First-principles data

Pb3ZnSTe3 (R3m) | GGA-PBEsol | atomic volume 35.2 Å³ per atom
Sr2CaMgO4 (I-4m2) | DFT-LDA | mean electronic dielectric constant ε_∞ 3.839 | n_∞ (orientational average) 1.959 | Δn (n_e − n_o) -0.023
L21 Co2MnGa, +1% (111) biaxial strain | HSE (remark: doubtful) | frequency of the lowest Γ-point optical mode (negative values denote imaginary frequencies) 170.0 cm⁻¹
Nb7V (I4/mmm) | GFN1-xTB (tight binding) | bulk modulus B_0 122 GPa
SnPtS2Se2 (C2/m) | HSE | theoretical E_g (direct) 1.662 eV
ordered Sn0.6Ge0.4S2 (P-3m1) | DFT-LDA | atomic volume 20.6 Å³ per atom
WMo2Se2Te4 (P-6m2), -4.5% biaxial strain in the (0001) plane, other dimensions held | DD-PBE0 | theoretical E_g (direct) 1.178 eV
Au2MgZn (P4/mmm) | LAK (remark: doubtful: it includes the strain energy of another functional's geometry) | heat of formation -0.34 eV atom⁻¹